First-principles data

Within HSE06 ΔSCF on r2SCAN+rVV10 geometries, a C atom (in a molecule with no bond to the surface; bonded to 3 H and C; 0.7 Å below the adsorbate-free surface's top heavy atom; one of 2 alike) of intact adsorbed (3-aminopropyl)triethoxysilane on amorphous SiO₂ bearing 4.1 OH groups per square nanometer (coverage 0.69 per nm²) (remark: not checked against measurements; one small patch, and a learned potential made the glass; the surface is metastable, as it has a lower form) is found to have a core-level C 1s binding-energy shift (relative to C bonded to 3 H and C in gaseous APTES) of -0.01 eV.